compound	functional	remark	log10 of the thermal desorption rate constant k$_{des}$ in s⁻¹ at 200 °C	log10 of the thermal desorption rate constant k$_{des}$ in s⁻¹ at 300 °C	log10 of the thermal desorption rate constant k$_{des}$ in s⁻¹ at 400 °C
adsorbed HCOOH on Ru(0001)	detailed balance with unit sticking on optB88-vdW//rev-vdW-DF2	the same calculation in rev-vdW-DF2 missed its lab check on binding energies	7.7	9.2	10.2
NH$_3$* on tetragonal MoSi$_2$(110) (Mo/Si termination)	detailed balance with unit sticking on r2SCAN+rVV10//rev-vdW-DF2	the same calculation in rev-vdW-DF2 missed its lab check on binding energies	3.0	5.1	6.6
Mo(110) with adsorbed AlCl3	detailed balance with unit sticking on rev-vdW-DF2	this method missed its lab check on binding energies; some starts fell apart, so it may be short-lived	-9.1	-4.7	-1.7